Calculated properties

When SiH3Cl(ads) on (Ni,Si)-terminated NiSi(111) with PF3(ads) already present at 2.6 nm⁻² (cell cross-section 1.16 nm^2) is calculated with rev-vdW-DF2 (remark: an adsorbed state may be short-lived), the longest Si–H bond in the adsorbed species is 1.50 Å and the Si–Cl bond length in the adsorbate is 2.07 Å.